Computed values

When cubic rhodium cobalt carbide (RhCo3C) in #221 (constrained to the RhCo3N lattice) is calculated with DFT (PBEsol), the DOS near E_F (about ±0.2 eV) is 1.625 states/eV per atom, the spin polarization near E_F is -31.16 %, the G_Hill is 89.05 GPa, the polycrystalline Young's modulus (Hill) is 233.6 GPa, the c11 is 370.9 GPa and the c12 is 125.0 GPa. We ran r2SCAN meta-GGA on cinnabar CdTe in #152 (applied [11-20]–[0001] shear of +2.4%) and found that its computed smallest direct gap is 0.694 eV. In experiments on unstrained CdTe (β, F-43m), the band gap is 1.44 eV (300 K). When tetragonal intermetallic TiNi2Pd in #123 is calculated with r2SCAN meta-GGA, the bulk modulus is 206 GPa. When tetragonal intermetallic Mg2RuCu in #123 (biaxially strained by +1% in the (110) plane) is calculated with HSE06 hybrid DFT, the DOS near E_F (about ±0.2 eV) is 0.314 states/eV per atom, the Fermi-surface average of v_F is 5.901 10⁵ m/s, the E(ε) − E(0) is 1.662 meV/atom and the direction-averaged in-plane stress σ_ip (positive for tension) is 1.768 GPa.